Computed values

CGe2Si3 (11-20) (P3m1, No. 156), 3.6 Å thick by PBE -> electron affinity (EA) 4.25 eV
orthorhombic InS (001) (Pnnm, No. 58), 7.9 Å thick by PBE+D4 -> electron affinity (EA) 4.21 eV
Br3CsPb (100) (I4/mcm, No. 140), 8.3 Å thick by LDA -> electron affinity (EA) 4.00 eV
Al2In2N3P (010) (Cm, No. 8), 7.0 Å thick by HSE06 -> electron affinity (EA) 3.96 eV